crystal	space group	case	method	BEEF-vdW energy relative to the mixture of competing phases [meV/atom]
FeCoSi	Pnma	compare: mixture	BEEF-vdW against the same mixture relaxed again	73